| Compound | Symmetry | Method | Result |
|---|---|---|---|
| Na₄UPu₃S₈ | R3̄m | DFT (r2SCAN) | cohesive energy 4.60 eV/atom; ρ 5.73 g cm⁻³ |
| ThBrCl | P3m1 | r2SCAN+rVV10 | cohesive energy 4.95 eV/atom; ρ 6.87 g cm⁻³ |
| BaMg₂IrAl | P4/mmm | DFT (r2SCAN) | cohesive energy 3.68 eV/atom; DOS at EF 0.32 per eV per atom; bare Sommerfeld coefficient 3.80 mJ/(mol K²); E_form (SOC) -0.438 eV/atom |
| Mg₂ScI₆ | P1̄ | r2SCAN+rVV10 | cohesive energy 3.07 eV/atom; ρ 4.56 g cm⁻³ |
| CsK₂Np₂O₇ | P2₁/m | DFT (r2SCAN) | cohesive energy 5.36 eV/atom; ρ 6.31 g cm⁻³ |